* MgCd₂S₃ (Cmc2₁), (100)-oriented surface, 12.2 Å thick: HSEsol+SOC calculated band gap 3.10 eV
* In₃AlNP₃ (Cm): r2SCAN calculated band gap 0.00 eV
* Ca₂MgIn₆, (101̄0)-oriented slab, ~11 Å thick, indexed on the ordered crystal's axes, outermost In replaced by Ga: optB88-vdW calculated band gap 0.00 eV
* Ta₃Al₂ (P4/mbm), (100)-oriented surface, 17.3 Å thick: HISS+SOC calculated band gap 0.00 eV